DFT results

r2SCAN+rVV10 predicts that Cs2PuAs2O6 in C2/m, #12 has a hole mass (along a) of 1.9 m_e, a hole mass (along b) of 2.8 m_e and a hole mass (normal to the ab plane) of 37 m_e. r2SCAN meta-GGA gives Sr2Ag5Zn5 in Pmmm a nearest neighbours (Ag–Zn) of 2.72 Å, a nearest neighbours (Zn–Zn) of 2.73 Å and a nearest neighbours (Sr–Ag) of 3.13 Å. r2SCAN meta-GGA gives Ti4RhC2Se in P-6m2, #187 a shear modulus of 84.0 GPa, a Young's modulus of 219 GPa, a Poisson ratio of 0.31, a density of 6.33 g/cm³, a hydrostatic bulk modulus of 187 GPa and a universal anisotropy index of 0.73. r2SCAN+rVV10 gives Sr2PaSe4 in Pbam, #55 an electrons per atom (filled shells, Pa 6d) of 2.4, an electrons per atom (filled shells, Pa 5f) of 1.8, a band centre from the valence band top (filled shells, Pa 5f) of -1.00 eV, an electrons per atom (filled shells, Se 4p) of 4.9 and a band centre from the valence band top (filled shells, Se 4p) of -3.03 eV. r2SCAN+rVV10 predicts that Cs4NaCe3Se8 in R-3m, #166 has a formation energy of -1.78 eV per atom. r2SCAN meta-GGA predicts that Mn4GeC2As in P-6m2 has an electrons per atom (filled shells, C 2p) of 3.5, a band centre from the Fermi level (filled shells, C 2p) of -5.22 eV, an electrons per atom (filled shells, As 4s) of 1.7, a band centre from the Fermi level (filled shells, As 4s) of -12.25 eV, an electrons per atom (filled shells, As 4p) of 3.7 and a band centre from the Fermi level (filled shells, As 4p) of -4.79 eV. r2SCAN meta-GGA predicts that Ta4Ir5 in I4/mmm, #139 has a formation energy of -0.64 eV per atom. r2SCAN meta-GGA predicts that V6Fe7 in R-3m, #166 has a formation energy of 0.01 eV per atom. r2SCAN meta-GGA gives Ho2Mo3Si4 in P21/c a reflectance (450 nm) of 47 %, a reflectance (550 nm) of 48 %, a reflectance (633 nm) of 49 % and a reflectance (650 nm) of 49 %. r2SCAN meta-GGA predicts that PtAuSb in C2/m, #12 has an absorption of a small sphere in water (400 to 700 nm) of 15 μm²/μm³ and an absorption of a small sphere in water (700 to 1350 nm) of 3.4 μm²/μm³. r2SCAN+U shifted to the HSE06 gap gives AgNi2IO6 in R3 a refractive index at 589 nm (across c) of 2.28 and a refractive index at 589 nm (along c) of 2.29. r2SCAN+U gives AgNiTc2O8 in C2/m a states at the Fermi level of 0.35 per eV per atom.